{"compound": "Ba₂OTe", "space_group": "P4/nmm", "method": "r2SCAN", "static k value": 16}